First-principles data

Within DFT-PBEsol, the band of the Si-O stretch of OH bonded to Si (mixed with the bend of OH bonded to Si; motion of the slab's own bonds; the lower in wavenumber of 2 such; 3 modes per cell) at the reacting site before the step O-H* + SiMe3(NMe2) → O-SiMe3* + HNMe2 on Si0.5Ge0.5(100), with OH on each dimer's Si and H on its Ge, on alternate sides of the row (1.2 nm² cell) (remark: not checked against measurements; one random arrangement of the alloy) is found to have an infrared intensity (per cell, field normal to the surface) of 220 km/mol. The band of the O-H stretch of weakly hydrogen-bonded OH bonded to Si (2 modes per cell) at the reacting site before the step O-SiMe3* + [AlMe2(OiPr)]2 → O-Al2Me3(OiPr)2* + SiMe4 (earlier: SiMe3(NMe2) binds at O-H and loses NMe2 as HNMe2) on α-cristobalite SiO2(101) surface with 4.9 single silanol groups per nm² (1.6 nm² per periodic cell) was studied in DFT-PBEsol (remark: not checked against measurements; rough, from few k-points), where its infrared intensity (per cell, summed over both in-plane directions) equals 990 km/mol. Within DFT-PBEsol, the band of the O-H stretch of OH bonded to Si (one mode per cell) at the reacting site after the step O-H* + HfCl4 → O-HfCl3* + HCl on β-Si3N4(0001) with 6.0 OH/nm² and 6.0 NH/nm² (1.5 nm² per periodic cell) (remark: not checked against measurements; the product may have lower forms) is found to have an infrared intensity (per cell, field normal to the surface) of 43 km/mol. Within r2SCAN+rVV10, the band of the antisymmetric Si-Cl stretch of Cl bonded to Si (one mode per cell) at the reacting site after the step SiCl2(g) → SiCl2* (at neighbouring atoms of two dimers in one row (bare Ge and bare Ge)) on clean (2 × 1) Si(001) surface (2.4 nm² per periodic cell) (remark: not checked against measurements; the product may have lower forms) is found to have an infrared intensity (per cell, field normal to the surface) of 50 km/mol. The band of the symmetric C-H stretch of CH3 bonded to Ga (one mode per cell) at the reacting site after the step AlMe2* → AlMe* + Me* (earlier: AlMe3 monomer dissociates at its bond to Me) on bare a-InGaZnO4 (1.2 nm² per periodic cell) was studied in rev-vdW-DF2 (remark: not checked against measurements; one small patch, and a learned potential made the glass; the product may have lower forms), where its infrared intensity (per cell, field normal to the surface) equals 1.2 km/mol. Within rev-vdW-DF2, the band of the skeletal bend at Ti bonded to three N and three O (mixed with the motion of the slab's own bonds; 4 modes per cell) on O-capped TiN(111), 1 ML O at next-layer N sites, H on one O in three (0.9 nm² per periodic cell) (remark: not checked against measurements; an idealized termination; less sure, as it couples to atoms that were held) is found to have an infrared intensity (per cell, field normal to the surface) of 0.0 km/mol. The band of the bend of OH bonded to two Al and Hf (mixed with the bend of OH bonded to two Al; the higher in wavenumber of 2 such; one mode per cell) at the reacting site before the step O-H* + (O)2HfCl2* → (O)3HfCl* + HCl (earlier: HfCl4 binds at O-H and loses Cl as HCl, then the grafted group loses Cl as HCl to another O-H) on hydroxylated α-Al2O3(0001) surface with 15.3 bridging OH groups per nm² (1.4 nm² per periodic cell) was studied in r2SCAN+rVV10 (remark: not checked against measurements), where its infrared intensity (per cell, field normal to the surface) equals 0.2 km/mol. Within rev-vdW-DF2, the band of the O-H stretch of hydrogen-bonded OH bonded to Hf and two La (one mode per cell) at the reacting site after the step O-H* + HfCl4 → O-HfCl3* + HCl on hydroxylated hexagonal La2O3(0001) at a coverage of 10.0 OH per nm² (1.2 nm² per periodic cell) (remark: not checked against measurements; one of several forms of this termination; the product may have lower forms) is found to have an infrared intensity (per cell, field normal to the surface) of 0.3 km/mol.